First-principles data

Calculations on Ti7Ge [Cm, monoclinic] with r2SCAN meta-GGA yield a maximum on-site magnetic moment of 0.67 μB, a saturation magnetisation μ_0M_s of 0.01 T and a magnitude of the spin polarisation of the Fermi-level density of states of 0.00 %.
Calculations on Ni2HfO4 [P1] with r2SCAN+U yield a maximum on-site magnetic moment of 1.68 μB, a saturation magnetisation μ_0M_s of 0.21 T and a ferromagnetic stabilization energy relative to the lowest competing magnetic order of -39 meV per magnetic atom.
Calculations on GaCo2F7 [C2/c, monoclinic] with r2SCAN+U yield a maximum on-site magnetic moment of 2.62 μB, a saturation magnetisation μ_0M_s of 0.00 T and a ferromagnetic stabilization energy relative to the lowest competing magnetic order of -8 meV per magnetic atom.
With r2SCAN meta-GGA, we obtain for Fe2HoSiC [Cmcm, orthorhombic] (remark: 4f moments left out) a maximum on-site magnetic moment of 1.81 μB, a saturation magnetisation μ_0M_s of 0.00 T, a magnitude of the spin polarisation of the Fermi-level density of states of 0.00 % and a ferromagnetic stabilization energy relative to the lowest competing magnetic order of -112 meV per magnetic atom.
With r2SCAN+rVV10, we obtain for AgNiPS4 [C2] a maximum on-site magnetic moment of 1.31 μB, a saturation magnetisation μ_0M_s of 0.00 T and a ferromagnetic stabilization energy relative to the lowest competing magnetic order of -13 meV per magnetic atom.
Calculations on V3O4 [Fmmm, orthorhombic] with r2SCAN+U yield a maximum on-site magnetic moment of 1.78 μB, a saturation magnetisation μ_0M_s of 0.00 T and a ferromagnetic stabilization energy relative to the lowest competing magnetic order of -184 meV per magnetic atom.
Calculations on Mn2GeTaSe6 [P-1, triclinic] with r2SCAN+rVV10 yield a maximum on-site magnetic moment of 4.34 μB, a saturation magnetisation μ_0M_s of 0.00 T and a ferromagnetic stabilization energy relative to the lowest competing magnetic order of -44 meV per magnetic atom.
Calculations on InCr2Nb3 [Fd-3m, cubic] with r2SCAN meta-GGA yield a maximum on-site magnetic moment of 2.09 μB, a saturation magnetisation μ_0M_s of 0.25 T, a magnitude of the spin polarisation of the Fermi-level density of states of 12 % and a ferromagnetic stabilization energy relative to the lowest competing magnetic order of 5 meV per magnetic atom.
Calculations on MnZnO2 [P3m1, trigonal] with r2SCAN+U yield a maximum on-site magnetic moment of 3.98 μB, a saturation magnetisation μ_0M_s of 0.00 T and a ferromagnetic stabilization energy relative to the lowest competing magnetic order of -140 meV per magnetic atom.
Calculations on Fe2MnS4 [I-4, tetragonal] with r2SCAN meta-GGA yield a maximum on-site magnetic moment of 4.12 μB and a saturation magnetisation μ_0M_s of 0.39 T.
With r2SCAN meta-GGA, we obtain for IrCr6ScTe12 [P-31m, trigonal] a maximum on-site magnetic moment of 3.44 μB, a saturation magnetisation μ_0M_s of 0.42 T, a magnitude of the spin polarisation of the Fermi-level density of states of 79 % and a ferromagnetic stabilization energy relative to the lowest competing magnetic order of 27 meV per magnetic atom.
Calculations on HfMnLaO5 [Pbam, orthorhombic] with r2SCAN+U yield a maximum on-site magnetic moment of 3.35 μB, a saturation magnetisation μ_0M_s of 0.00 T and a ferromagnetic stabilization energy relative to the lowest competing magnetic order of -19 meV per magnetic atom.